indium orthotantalate (InTaO₄) [Cmmm, #65] was studied in r²SCAN (remark: has imaginary modes), where its electronic permittivity equals 4.58, its refractive index equals 2.14, its birefringence equals 0.308, its reflectance below the gap equals 0.132, its electronic polarisability equals 9.63 Å³ per formula unit and its highest polar longitudinal frequency equals 813 cm-1.
Within HSE, AgRhS₂ (silver rhodium sulfide) [R3̄m, #166] is found to have an electronic permittivity of 9.53, a refractive index of 3.09, a birefringence of 0.206, a reflectance below the gap of 0.261 and an electronic polarisability of 13.7 Å³ per formula unit.
Within HSE, Sr₂CuO₂Cl [R3̄m, #166] is found to have an electronic permittivity of 3.22, a refractive index of 1.79, a birefringence of 0.072, a reflectance below the gap of 0.081 and an electronic polarisability of 12.9 Å³ per formula unit.
3R-MoSeS [R3m] was studied in HSE, where its electronic permittivity equals 12.2, its refractive index equals 3.49, its birefringence equals 1.426, its reflectance below the gap equals 0.308 and its electronic polarisability equals 10.8 Å³ per formula unit.